Simulation summary

When a 2D form of AlBN2 is calculated with DFT-PBEsol (remark: doubtful: the cell and its end members may not have kept one structure), the mixing energy relative to isostructural BN and AlN sheets is 290.1 meV/atom.